{"compound": "aluminum nitride (AlN)", "system": "germanium–zinc defect pair (Ge_Al–Zn_Al), charge -1, spin 1/2, about C1 symmetry, nucleus: N with 3 Al at 1.86 to 1.88 Å and 1 Ge at 1.99 Å, 1.99 Å from the atom with the most spin", "method": "HSE06", "remark": "this charge is never the stable one", "p-orbital spin population in the atom's PAW sphere [electrons]": 0.083}
{"compound": "HZO (HfZrO₄)", "space_group": "Pc, monoclinic", "system": "carbon–fluorine defect pair (C_O–F_O), polar orthorhombic phase, Hf and Zr in alternate (001) planes, charge -2, spin 1/2, on the O site with 1 Hf and 2 Zr at a mean 2.11 Å and the O site with 2 Hf and 2 Zr at a mean 2.19 Å, about C1 symmetry, nucleus: O with 2 Zr at 2.01 to 2.20 Å and 1 Hf at 2.08 Å, 2.2 Å from the atom with the most spin", "method": "HSE06", "p-orbital spin population in the atom's PAW sphere [electrons]": 0.012}